First-principles data

Mg8Ag6AlSn in I4/mmm by HSE06 => calculated bandgap 0.00 eV
orthorhombic Cs3NbO4 in Imm2, (001) in-plane biaxial strain of +1.5%, no out-of-plane cell relaxation by HSE06 => calculated bandgap 4.70 eV
cubic ScAu4Sn in F-43m, in the ScCu4Sn lattice by LDA => calculated bandgap 0.00 eV
monoclinic C2H6Zn in P21/c, under 1 GPa pressure by rVV10 => calculated bandgap 4.10 eV
SnPb4CGe4 in I-4m2 by BEEF-vdW => calculated bandgap 0.00 eV
Cl in I4/mmm by HSE06 => calculated bandgap 0.00 eV
rhombohedral V2WNb2 in R-3m, in the V2WMn2 lattice by LAK => calculated bandgap 0.00 eV
rhombohedral CaIn2SrCl6 in R3 by r2SCAN0 => calculated bandgap 5.57 eV